Simulation summary

When the reaction Ru(MeCp)2* → Ru(cyclo[C(CH2)CHCHCHCH])(MeCp)* + H* on Ru(0001) precovered with 7.5 O per nm² (lateral cell area: 1.59 nm²) is calculated with harmonic transition-state theory on r2SCAN+rVV10//rev-vdW-DF2 (remark: the same calculation in rev-vdW-DF2 missed its lab check on clean surfaces' barriers; the barrier may be too high, as the path starts above the reactants' lowest state; any barrier to entering the layer is left out; may be too fast, as any rise to the separated fragments isn't counted), the base-10 logarithm of the reaction probability per incident gas molecule at 300 °C, if not blocked by the layer is 0.0. When Sc-terminated ScSi(010) with one Si atom 2.1 Å below the surface replaced by Nb (cell axes ordered c < a < b, Nb displaced from the lattice site after relaxation) is calculated with rev-vdW-DF2 (remark: this method missed its lab check on pure metals; a host atom moved far off its site), the Nb_Si defect formation energy with chemical potentials from solid Nb and solid Si is 3.01 eV and the solute segregation energy (zero at the corresponding site 5.4 Å deep, negative where this site is more stable) is -0.62 eV. When Zr on Y's site next to a vacancy of Y in cubic Y2O3 [Ia-3] (charge -2, on the Y site with 6 O at 2.28 Å and the Y site with 6 O at 2.25 to 2.33 Å, atom: O with 3 Y at 2.13 to 2.24 Å, 2.6 Å from the defect) is calculated with PBEsol ΔSCF on r2SCAN geometries (remark: such values missed their lab check), the O 1s core-electron binding energy shift (ΔCEBE) relative to the pristine lattice is -1.22 eV. We ran rev-vdW-DF2 on the band of the rock of CH3 bonded to Si (the highest in wavenumber of 3 such; 2 modes per cell) at the reacting site after the step O-H* + SiMe3(NC4H8) → O-SiMe2(NC4H8)* + CH4 on amorphous SiO2 with 4.1 OH per nm² (1.5 nm² cell) (remark: such values missed their lab check in r2SCAN+rVV10; one small patch, and a learned potential made the glass; the product may have lower forms) and found that its intensity-weighted mean harmonic frequency is 830 cm⁻¹. When vacancy-assisted Nb migration in ZrSi₂ [No. 63] (on Zr's site, paired with a Zr vacancy, axes c < a < b, rich limits from the pure elements or spontaneous vacancy formation, competing phases ignored) is calculated with PBEsol on r2SCAN geometries (remark: the same calculation in r2SCAN missed its lab check; diffusion in real samples may be far faster), the activation energy for diffusion including vacancy formation in the zirconium-rich limit is 8.97 eV and the activation energy for diffusion including vacancy formation in the silicon-rich limit is 6.69 eV. We ran r²SCAN on P21/c ZrO₂ with 12.5% of the cations replaced by La and 6.25% by Mo (fully relaxed, single Zr₂₆La₄Mo₂O₆₄ SQS) (remark: not checked against measurements; the monoclinic phase is strongly distorted) and found that its direction-averaged optical permittivity is 4.93. When NiSi₂ [No. 225] (C1 (fluorite) crystal structure) is calculated with r²SCAN, the lattice parameter a is 5.384 Å. In the lab, it shows a = 5.416 Å (cubic). When Si migration by the interstitial mechanism in BN [F-43m] (path: the lowest for long-range travel, charge 0) is calculated with HSE (remark: not checked against measurements), the lowest principal value of the migration dipole tensor, P_saddle − ⟨P_ground⟩ with the ground state averaged over its orientations (positive when it dilates the lattice) is -35.1 eV, the middle principal value of the elastic dipole difference between the transition state and the orientational average of the ground state, positive for expansion is -4.4 eV and the max. principal value of the migration dipole tensor, transition state minus orientational average of the ground state (> 0 for expansion) is 59.3 eV. We ran RPBE//rev-vdW-DF2 on Ni(iPr-amd)2 adsorbed on Ni/Si-terminated NiSi(111) precovered with 3.9 Cl per nm² (1.54 nm² cell, iPr-amd: N,N'-diisopropylacetamidinate) (remark: the same calculation in rev-vdW-DF2 missed its lab check on clean surfaces; the surface itself rearranges; the layer rearranges into a higher form than its reference, and a lower one may exist; an adsorbed state may be short-lived; the search may have missed a lower arrangement of the layer) and found that its adsorption energy E_ads (negative = bound) is 1.92 eV. When a Ca dopant on a Ga site (Ca_Ga) in hexagonal GaN (charge 0, spin 1/2, about Cs symmetry, nucleus: Ga with 4 N at 1.93 to 1.95 Å, 4.67 Å from the atom with the most spin, mean of 2 alike) is calculated with DD-PBE0 on HSE06 geometries (remark: the isotropic part lacks core polarization), the A_iso(⁶⁹Ga) is -8.13 MHz and the b(⁶⁹Ga) (axial hf term, A∥ = a + 2b) is 3.23 MHz. When gaseous Al(iPr)Cl (name: chloro(isopropyl)aluminium) is calculated with binary-encounter-Bethe (BEB) theory on G0W0 levels//ωB97X-D3(BJ) (remark: not checked against measurements), the electron energy at the ionization cross section maximum is 66 eV. We ran LAK on r2SCAN geometries on an O atom (bonded to 2 In and 1 Ga; 3.91 Å from the defect) at interstitial H (charge +1; as a hydroxyl; nearest metals In at 2.4 Å, In at 2.6 Å, In at 2.6 Å, In at 2.8 Å and In at 2.9 Å) in indium gallium oxide (amorphous, 3 In per 1 Ga) (remark: such values missed their lab check; a learned potential made the glass) and found that its C_Q(¹⁷O) is 5.11 MHz.